DFT results

* Co at the fcc Cu Σ13 (510)[001] symmetric tilt boundary, one solute per 0.98 nm² of boundary area: r²SCAN (remark: this method missed its lab check) minimum segregation energy over all sites, relative to a substitutional site in bulk Cu (negative if bound) -0.12 eV